First-principles data

## Hf2ZrSe6 (space group P-3m1), P substituting for Se (site 2 of 3), 4.17% P
r2SCANh results
remark: doubtful
net spin moment of the cell: 0.499 μB
largest spin moment on one atom: 0.065 μB

## aluminum nitride (space group F-43m, cubic), cadmium incorporated on the aluminum sublattice (CdAl), 1 in every 16 substituted
r2SCAN results
net spin moment of the cell: 1 μB
largest spin moment on one atom: 0.133 μB

## GaLuO3 (space group Cm, monoclinic), neutral lutetium vacancy (VLu) (6-fold site), 30-atom simulation cell
r2SCAN+D4 results
net spin moment of the cell: 3 μB
largest spin moment on one atom: 0.502 μB

## ordered Ge0.5Si0.5O2 (space group Cmmm, orthorhombic), neutral germanium vacancy (VGe), 24-atom simulation cell
r2SCAN results
net spin moment of the cell: 3.985 μB
largest spin moment on one atom: 0.583 μB

## Zn6SSe5 (space group P1, triclinic), neutral zinc vacancy (VZn) (site 4 of 6), 24-atom simulation cell
PBEsol results
remark: doubtful: the moment doesn't fit the electron count, so bands are partly filled on this k-mesh
net spin moment of the cell: 0.500 μB
largest spin moment on one atom: 0.088 μB

## 9R-zinc sulfide, gallium incorporated on the zinc sublattice (GaZn) (site 2 of 3), dopant: Ga, 8.33%
PBE results
remark: doubtful
net spin moment of the cell: 0.185 μB
largest spin moment on one atom: 0.038 μB

## KCdSb (space group P4/nmm, tetragonal), neutral cadmium vacancy (VCd), 24-atom simulation cell
r2SCAN results
remark: doubtful: the moment doesn't fit the electron count, so bands are partly filled on this k-mesh
net spin moment of the cell: 0.665 μB
largest spin moment on one atom: 0.062 μB

## ordered Mg0.5Zn0.5O (space group P-4m2, tetragonal), silver incorporated on the zinc sublattice (AgZn), 1 in every 8 substituted
LDA results
net spin moment of the cell: 0.999 μB
largest spin moment on one atom: 0.300 μB

## 2H-SnS2 (space group P-3m1), N substituting for S, under +1.6% of biaxial strain in the (0001) plane, 1 in 18
r2SCAN+rVV10 results
net spin moment of the cell: 1 μB
largest spin moment on one atom: 0.735 μB

## ordered Ge2Sn0.5Si0.5N4 (space group R3m, rhombohedral), neutral germanium vacancy (VGe) (4-fold site), 28-atom simulation cell
r2SCAN results
net spin moment of the cell: 4 μB
largest spin moment on one atom: 0.598 μB

## beta-silicon nitride, oxygen incorporated on the nitrogen sublattice (ON) (site 2 of 2), dopant: O, 4.17%
r2SCAN+rVV10 results
remark: doubtful
net spin moment of the cell: 0.416 μB
largest spin moment on one atom: 0.019 μB

## HfNi5 (space group F-43m), Pt substituting for Ni (6-fold site), 1 in 20
BLYP results
remark: doubtful: the result may have an error that comes from the set-up or the analysis
net spin moment of the cell: 0.022 μB

## ordered MoSe1.5Te0.5 (space group P3m1, trigonal), bismuth incorporated on the selenium sublattice (BiSe) (site 2 of 3), 1 in every 12 substituted
PBE+D3(BJ) results
remark: doubtful
net spin moment of the cell: 0.263 μB
largest spin moment on one atom: 0.038 μB

## PbZnSSe (space group P3m1, trigonal), bismuth incorporated on the lead sublattice (BiPb) (4-fold site), 1 in every 8 substituted
LDA results
remark: doubtful: the moment doesn't fit the electron count, so bands are partly filled on this k-mesh
net spin moment of the cell: 0.554 μB
largest spin moment on one atom: 0.081 μB

## Al7P4As3 (space group R3m, rhombohedral), neutral arsenic vacancy (VAs) (site 2 of 3), 42-atom simulation cell
PBE results
remark: doubtful
net spin moment of the cell: 0.111 μB
largest spin moment on one atom: 0.006 μB

## cubic spinel cadmium indate, neutral cadmium vacancy (VCd), 28-atom simulation cell
PBE results
net spin moment of the cell: 1.999 μB
largest spin moment on one atom: 0.393 μB

## rhombohedral Al4C3 (space group R-3m), neutral C vacancy (6-fold site), under +1.5% of biaxial strain in the (0001) plane, 49-atom cell
WC results
net spin moment of the cell: 2 μB
largest spin moment on one atom: 0.045 μB

## Sc3In2AlN6 (space group P4mm, tetragonal), neutral indium vacancy (VIn) (site 2 of 2), 48-atom simulation cell
LAK results
net spin moment of the cell: 3 μB
largest spin moment on one atom: 0.309 μB

## ordered AlSe0.5S0.5 (space group P-6m2, hexagonal), neutral aluminum-on-sulfur antisite defect (AlS), 72-atom simulation cell
PBE+D3(BJ) results
net spin moment of the cell: 1 μB
largest spin moment on one atom: 0.069 μB

## tetragonal zirconia, tantalum incorporated on the zirconium sublattice (TaZr), dopant: Ta, 12.5%
PBE results
net spin moment of the cell: 0.906 μB
largest spin moment on one atom: 0.292 μB

## Ag2ReTcO8 (space group I-4, tetragonal), neutral silver vacancy (VAg) (site 1 of 2), 24-atom simulation cell
r2SCAN results
net spin moment of the cell: 1 μB
largest spin moment on one atom: 0.225 μB

## ScAlN2 (space group R3m), Si substituting for N (next to 3 Al and 1 Sc), 1 in 14
LDA results
net spin moment of the cell: 1 μB
largest spin moment on one atom: 0.217 μB

## W3MoSe6Te2 (space group P3m1), Sb substituting for Se (site 1 of 6), 1 in 18
PBE+D3(BJ) results
remark: doubtful
net spin moment of the cell: 0.012 μB
largest spin moment on one atom: 0.001 μB

## ordered MgSn0.5Ge0.5O3 (space group R3, rhombohedral), neutral germanium vacancy (VGe), 40-atom simulation cell
PBEsol results
net spin moment of the cell: 4.001 μB
largest spin moment on one atom: 0.474 μB